Computed values

At the r2SCAN level, volume diffusion of Cd in fcc Cu (remark: this method missed its lab check) shows an energy barrier for migration of the pair formed by Cd on a Cu site and a Cu vacancy of 0.81 eV.